Computed values

* HfMoSe3Te [P3m1], +3.38% [11-20]/[0001] shear strain: r2SCAN+rVV10 theoretical band gap E_g 0.00 eV
* ScNbGe2F6 [Amm2], lattice fixed to that of ScNbSn2F6: HSE06 theoretical band gap E_g 0.00 eV
* FePt2Ni9 [P4/mmm], +1% uniaxial strain along [001]: PBE theoretical band gap E_g 0.00 eV
* Mg2ZnO3 [P-6m2], +0.5% isotropic strain within the (0001) plane: r2SCAN theoretical band gap E_g 2.43 eV
* PdCoSe2 [R-3m], +1.2% isotropic strain within the (0001) plane: PBE theoretical band gap E_g 0.00 eV
* MgZn2Te3 [P3m1], under an applied pressure of 2 GPa: HSE06@PBE theoretical band gap E_g 2.23 eV
* HgZn7S6Se2 [Cm]: LDA theoretical band gap E_g 1.19 eV
* R-Nb2O5 [C2/m], +1% biaxial strain in the (001) plane: LDA theoretical band gap E_g 1.67 eV; vs lab value: unstrained Nb2O5 (amorphous): band gap 3.4 eV
* Ga8PAs6Sb [Pmm2], -2% isotropic strain within the (001) plane: HSE06@PBE theoretical band gap E_g 1.13 eV
* tetragonal LaOCl [P4/nmm]: HSE06 theoretical band gap E_g 5.78 eV
* VWN2Se2 [P4/mmm], +3% isotropic strain within the (001) plane: PBE theoretical band gap E_g 0.00 eV
* W2Mo2Ge3Si5 [Pm]: SCAN theoretical band gap E_g 0.00 eV